{"formula": "NiPdSi", "sg": "P4/nmm", "xc": "DFT (PBEsol)", "bulk modulus [GPa]": 208}
{"formula": "Ag2HgSnS2Se2", "sg": "C2", "xc": "hybrid DFT (HSE06)", "remark": "doubtful", "median energy of the optical transitions [eV]": 4.553}